First-principles data

3C-aluminum nitride; MS2; theoretical widest gap near the Fermi level 3.632 eV; theoretical gap between filled and empty levels 3.632 eV; vs experiment: band gap = 5.4 eV (zincblende, indirect)